Ti on W's site beside O on Se's site in free-standing monolayer 2H-WSe2 | rev-vdW-DF2 (remark: a lower bound, as the guest's own compounds aren't counted; not checked against measurements) | formation energy when neutral (W-rich, with Ti from hcp Ti and O from O2 gas): -3.61 eV | formation energy when neutral (Se-rich, with Ti from hcp Ti and O from O2 gas): -4.35 eV
Bi adatom on free-standing monolayer InSe | r2SCAN+rVV10 (remark: not checked against measurements) | formation energy when neutral (from solid Bi): 2.27 eV
Mn on Mo's site in free-standing monolayer 2H-MoSe2 | DFT-HSE06 (remark: a hybrid suits the metal reservoir poorly; not checked against measurements) | formation energy when neutral (from α-Mn and bcc Mo): 2.29 eV
substitutional Re on the Mo site next to S vacancy in freestanding 2H-MoS2 monolayer | r2SCAN+rVV10 (remark: not checked against measurements) | formation energy when neutral (from hcp Re, bcc Mo and α-S): 4.04 eV
Te-site NO substitutional in a freestanding trigonal-prismatic (2H) MoTe2 monolayer | r2SCAN+rVV10 (remark: a lower bound, as the guest's own compounds aren't counted; not checked against measurements) | formation energy when neutral (Mo-rich, with N from N2 gas and O from O2 gas): -0.22 eV | formation energy when neutral (Te-rich, with N from N2 gas and O from O2 gas): 0.12 eV
Al-for-W substitution in a freestanding 2H-phase WS2 monolayer | rev-vdW-DF2 (remark: not checked against measurements) | formation energy when neutral (from fcc Al and bcc W): 3.10 eV
Ni substituting for N in free-standing single-layer h-BN | r2SCAN+rVV10 (remark: not checked against measurements) | formation energy when neutral (from fcc Ni and N2 gas): 7.92 eV